| crystal | system | functional | remark | result |
|---|---|---|---|---|
| an isolated pair of neutral Y and Cs atoms | lowest electronic state found, spin-unrestricted | scalar-relativistic Hartree-Fock | unlike r2SCAN's | difference between the numbers of majority- and minority-spin electrons at 0.5 Å 6; difference between the numbers of majority- and minority-spin electrons at 0.6 Å 2; difference between the numbers of majority- and minority-spin electrons at 1.2 Å 4; difference between the numbers of majority- and minority-spin electrons at 1.3 Å 4; difference between the numbers of majority- and minority-spin electrons at 1.5 Å 4; difference between the numbers of majority- and minority-spin electrons at 1.6 Å 2 |
| an isolated pair of neutral Be and Tl atoms | lowest electronic state found, spin-unrestricted | scalar-relativistic LDA | unlike r2SCAN's | difference between the numbers of majority- and minority-spin electrons at 1.8 Å 1 |
| an isolated pair of neutral Al and I atoms | lowest electronic state found, spin-unrestricted | scalar-relativistic r²SCAN | - | difference between the numbers of majority- and minority-spin electrons at 2 Å 0.00; difference between the numbers of majority- and minority-spin electrons at 2.2 Å 0.00 |
| isolated neutral Ti–Tl atom pair | lowest electronic state found, unrestricted calculation | scalar-relativistic r²SCAN | - | difference between the numbers of majority- and minority-spin electrons at 2.4 Å 5 |
| isolated neutral Y–Sn atom pair | lowest electronic state found, unrestricted calculation | scalar-relativistic r²SCAN | - | difference between the numbers of majority- and minority-spin electrons at 0.3 Å 5; difference between the numbers of majority- and minority-spin electrons at 0.35 Å 5; difference between the numbers of majority- and minority-spin electrons at 0.4 Å 3; difference between the numbers of majority- and minority-spin electrons at 0.45 Å 3; difference between the numbers of majority- and minority-spin electrons at 0.5 Å 5; difference between the numbers of majority- and minority-spin electrons at 0.6 Å 3 |
| an isolated pair of neutral Sc and Bi atoms | lowest electronic state found, spin-unrestricted | scalar-relativistic r²SCAN | - | difference between the numbers of majority- and minority-spin electrons at 0.7 Å 2; difference between the numbers of majority- and minority-spin electrons at 0.8 Å 2; difference between the numbers of majority- and minority-spin electrons at 0.9 Å 2; difference between the numbers of majority- and minority-spin electrons at 1 Å 2; difference between the numbers of majority- and minority-spin electrons at 1.1 Å 2; difference between the numbers of majority- and minority-spin electrons at 1.2 Å 2 |
| isolated neutral Cr–Ag atom pair | lowest electronic state found, unrestricted calculation | scalar-relativistic ωB97M-V | unlike r2SCAN's | difference between the numbers of majority- and minority-spin electrons at 1.2 Å 1; difference between the numbers of majority- and minority-spin electrons at 1.3 Å 3 |
| an isolated pair of neutral Ru and Bi atoms | lowest electronic state found, spin-unrestricted | scalar-relativistic MP2 | less sure, as one determinant describes the pair poorly; unlike r2SCAN's | difference between the numbers of majority- and minority-spin electrons at 1.3 Å 1 |
| isolated neutral B–Ag atom pair | lowest electronic state found, unrestricted calculation | scalar-relativistic Hartree-Fock | unlike r2SCAN's | difference between the numbers of majority- and minority-spin electrons at 1.2 Å 2; difference between the numbers of majority- and minority-spin electrons at 1.3 Å 2; difference between the numbers of majority- and minority-spin electrons at 1.4 Å 2; difference between the numbers of majority- and minority-spin electrons at 1.5 Å 2; difference between the numbers of majority- and minority-spin electrons at 1.6 Å 2; difference between the numbers of majority- and minority-spin electrons at 1.8 Å 2 |
| isolated neutral Xe–Bi atom pair | lowest electronic state found, unrestricted calculation | scalar-relativistic CCSD(T) | unlike r2SCAN's | difference between the numbers of majority- and minority-spin electrons at 0.8 Å 5; difference between the numbers of majority- and minority-spin electrons at 0.9 Å 3 |
| isolated neutral Rh–Pt atom pair | lowest electronic state found, unrestricted calculation | scalar-relativistic PBE0 | unlike r2SCAN's | difference between the numbers of majority- and minority-spin electrons at 0.6 Å 1 |
| isolated neutral Ba–Hg atom pair | lowest electronic state found, unrestricted calculation | scalar-relativistic r²SCAN | - | difference between the numbers of majority- and minority-spin electrons at 2.6 Å 2; difference between the numbers of majority- and minority-spin electrons at 2.8 Å 2; difference between the numbers of majority- and minority-spin electrons at 3 Å 2 |
| isolated neutral Ca–Lu atom pair | lowest electronic state found, unrestricted calculation | scalar-relativistic Hartree-Fock | unlike r2SCAN's | difference between the numbers of majority- and minority-spin electrons at 0.45 Å 3; difference between the numbers of majority- and minority-spin electrons at 0.5 Å 3; difference between the numbers of majority- and minority-spin electrons at 0.8 Å 3; difference between the numbers of majority- and minority-spin electrons at 0.9 Å 3; difference between the numbers of majority- and minority-spin electrons at 1 Å 5; difference between the numbers of majority- and minority-spin electrons at 1.1 Å 3 |
| an isolated pair of neutral Ne and Br atoms | lowest electronic state found, spin-unrestricted | scalar-relativistic r²SCAN | - | difference between the numbers of majority- and minority-spin electrons at 0.45 Å 1; difference between the numbers of majority- and minority-spin electrons at 0.5 Å 1; difference between the numbers of majority- and minority-spin electrons at 0.6 Å 1; difference between the numbers of majority- and minority-spin electrons at 0.7 Å 1; difference between the numbers of majority- and minority-spin electrons at 0.8 Å 1; difference between the numbers of majority- and minority-spin electrons at 0.9 Å 1 |
| isolated neutral Mg–Tc atom pair | lowest electronic state found, unrestricted calculation | scalar-relativistic MP2 | unlike r2SCAN's | difference between the numbers of majority- and minority-spin electrons at 0.6 Å 3; difference between the numbers of majority- and minority-spin electrons at 2.2 Å 5 |
| isolated neutral He–Mn atom pair | lowest electronic state found, unrestricted calculation | scalar-relativistic r²SCAN | - | difference between the numbers of majority- and minority-spin electrons at 0.05 Å 3; difference between the numbers of majority- and minority-spin electrons at 0.07 Å 3; difference between the numbers of majority- and minority-spin electrons at 0.1 Å 3; difference between the numbers of majority- and minority-spin electrons at 0.125 Å 3; difference between the numbers of majority- and minority-spin electrons at 0.15 Å 3; difference between the numbers of majority- and minority-spin electrons at 0.2 Å 3 |
| an isolated pair of neutral Cl and Nb atoms | lowest electronic state found, spin-unrestricted | scalar-relativistic r²SCAN | - | difference between the numbers of majority- and minority-spin electrons at 1.2 Å 4; difference between the numbers of majority- and minority-spin electrons at 1.8 Å 4; difference between the numbers of majority- and minority-spin electrons at 2 Å 4 |
| isolated neutral Mn–Xe atom pair | lowest electronic state found, unrestricted calculation | scalar-relativistic Hartree-Fock | unlike r2SCAN's | difference between the numbers of majority- and minority-spin electrons at 1.4 Å 5; difference between the numbers of majority- and minority-spin electrons at 1.5 Å 5; difference between the numbers of majority- and minority-spin electrons at 1.6 Å 5 |
| an isolated pair of neutral Sc and Hg atoms | lowest electronic state found, spin-unrestricted | scalar-relativistic LDA | unlike r2SCAN's | difference between the numbers of majority- and minority-spin electrons at 0.5 Å 1; difference between the numbers of majority- and minority-spin electrons at 2.6 Å 1 |
| isolated neutral Al–Xe atom pair | lowest electronic state found, unrestricted calculation | scalar-relativistic r²SCAN | - | difference between the numbers of majority- and minority-spin electrons at 3.25 Å 1; difference between the numbers of majority- and minority-spin electrons at 3.5 Å 1 |
| an isolated pair of neutral Li and Se atoms | lowest electronic state found, spin-unrestricted | scalar-relativistic r²SCAN | - | difference between the numbers of majority- and minority-spin electrons at 0.35 Å 1; difference between the numbers of majority- and minority-spin electrons at 0.4 Å 1; difference between the numbers of majority- and minority-spin electrons at 0.45 Å 1; difference between the numbers of majority- and minority-spin electrons at 0.5 Å 1; difference between the numbers of majority- and minority-spin electrons at 0.6 Å 1; difference between the numbers of majority- and minority-spin electrons at 0.7 Å 1 |
| an isolated pair of neutral Ar and Ti atoms | lowest electronic state found, spin-unrestricted | scalar-relativistic MP2 | unlike r2SCAN's | difference between the numbers of majority- and minority-spin electrons at 0.8 Å 0.00; difference between the numbers of majority- and minority-spin electrons at 1.1 Å 2; difference between the numbers of majority- and minority-spin electrons at 1.8 Å 2; difference between the numbers of majority- and minority-spin electrons at 2 Å 2; difference between the numbers of majority- and minority-spin electrons at 2.2 Å 2; difference between the numbers of majority- and minority-spin electrons at 2.4 Å 2 |
| isolated neutral Xe–Hf atom pair | lowest electronic state found, unrestricted calculation | scalar-relativistic r²SCAN | spin-contaminated, so the true ground state's may differ | difference between the numbers of majority- and minority-spin electrons at 2.4 Å 2 |
| isolated neutral Rb–Ag atom pair | lowest electronic state found, unrestricted calculation | scalar-relativistic r²SCAN | - | difference between the numbers of majority- and minority-spin electrons at 1.4 Å 0.00; difference between the numbers of majority- and minority-spin electrons at 1.5 Å 0.00; difference between the numbers of majority- and minority-spin electrons at 1.6 Å 0.00; difference between the numbers of majority- and minority-spin electrons at 1.8 Å 0.00; difference between the numbers of majority- and minority-spin electrons at 2 Å 0.00; difference between the numbers of majority- and minority-spin electrons at 2.2 Å 0.00 |
| an isolated pair of neutral Cl and Fe atoms | lowest electronic state found, spin-unrestricted | scalar-relativistic r²SCAN | - | difference between the numbers of majority- and minority-spin electrons at 0.2 Å 1; difference between the numbers of majority- and minority-spin electrons at 0.25 Å 1; difference between the numbers of majority- and minority-spin electrons at 0.3 Å 1; difference between the numbers of majority- and minority-spin electrons at 0.35 Å 1; difference between the numbers of majority- and minority-spin electrons at 0.4 Å 1; difference between the numbers of majority- and minority-spin electrons at 0.45 Å 1 |
| an isolated pair of neutral Co and Pd atoms | lowest electronic state found, spin-unrestricted | scalar-relativistic r²SCAN | - | difference between the numbers of majority- and minority-spin electrons at 1.3 Å 3; difference between the numbers of majority- and minority-spin electrons at 1.4 Å 3; difference between the numbers of majority- and minority-spin electrons at 1.5 Å 3; difference between the numbers of majority- and minority-spin electrons at 1.6 Å 3; difference between the numbers of majority- and minority-spin electrons at 1.8 Å 3; difference between the numbers of majority- and minority-spin electrons at 2 Å 3 |
| isolated neutral Mg–Nb atom pair | lowest electronic state found, unrestricted calculation | scalar-relativistic Hartree-Fock | unlike r2SCAN's | difference between the numbers of majority- and minority-spin electrons at 1.1 Å 5; difference between the numbers of majority- and minority-spin electrons at 1.2 Å 5; difference between the numbers of majority- and minority-spin electrons at 1.3 Å 5; difference between the numbers of majority- and minority-spin electrons at 1.4 Å 5; difference between the numbers of majority- and minority-spin electrons at 1.5 Å 5 |
| isolated neutral Hf–Os atom pair | lowest electronic state found, unrestricted calculation | scalar-relativistic r²SCAN | spin-contaminated, so the true ground state's may differ | difference between the numbers of majority- and minority-spin electrons at 1.5 Å 0.00 |
| isolated neutral Sc–Zn atom pair | lowest electronic state found, unrestricted calculation | scalar-relativistic CCSD(T) | unlike r2SCAN's | difference between the numbers of majority- and minority-spin electrons at 0.45 Å 1; difference between the numbers of majority- and minority-spin electrons at 1.3 Å 1; difference between the numbers of majority- and minority-spin electrons at 1.4 Å 1; difference between the numbers of majority- and minority-spin electrons at 2.4 Å 1; difference between the numbers of majority- and minority-spin electrons at 2.6 Å 1 |
| an isolated pair of neutral Mn and Fe atoms | lowest electronic state found, spin-unrestricted | scalar-relativistic r²SCAN | - | difference between the numbers of majority- and minority-spin electrons at 0.7 Å 3; difference between the numbers of majority- and minority-spin electrons at 0.8 Å 3; difference between the numbers of majority- and minority-spin electrons at 0.9 Å 3; difference between the numbers of majority- and minority-spin electrons at 1 Å 3; difference between the numbers of majority- and minority-spin electrons at 1.1 Å 3; difference between the numbers of majority- and minority-spin electrons at 1.2 Å 3 |
| isolated system of two neutral zinc atoms | lowest electronic state found, unrestricted calculation | scalar-relativistic r²SCAN | - | difference between the numbers of majority- and minority-spin electrons at 1.3 Å 2; difference between the numbers of majority- and minority-spin electrons at 1.4 Å 2; difference between the numbers of majority- and minority-spin electrons at 1.5 Å 0.00; difference between the numbers of majority- and minority-spin electrons at 1.6 Å 0.00; difference between the numbers of majority- and minority-spin electrons at 1.8 Å 0.00; difference between the numbers of majority- and minority-spin electrons at 2 Å 0.00 |
| isolated neutral Si–W atom pair | lowest electronic state found, unrestricted calculation | scalar-relativistic r²SCAN | - | difference between the numbers of majority- and minority-spin electrons at 0.7 Å 0.00; difference between the numbers of majority- and minority-spin electrons at 0.8 Å 0.00; difference between the numbers of majority- and minority-spin electrons at 0.9 Å 0.00; difference between the numbers of majority- and minority-spin electrons at 1 Å 2; difference between the numbers of majority- and minority-spin electrons at 1.1 Å 2; difference between the numbers of majority- and minority-spin electrons at 1.2 Å 2 |